Calculated properties

ZrTiZn4 (space group F-43m) by HSE12s → magnetization M 0.4 μB per atom
tetragonal Mn-Pd-Cu compound Mn2Pd3Cu (space group P4/mmm, #123) by HSE06 hybrid DFT (remark: doubtful: it relaxed to a cell whose proportions differ from the given one's by over 8%) → magnetization M 0.0 μB per atom
tetragonal IrCoNi2Si2 (iridium cobalt nickel silicide) (space group P4mm, #99) by r2SCAN meta-GGA → magnetization M 0.3 μB per atom
orthorhombic GeCu2O4 (space group Fddd, #70) by DFT-LDA → magnetization M 0.0 μB per atom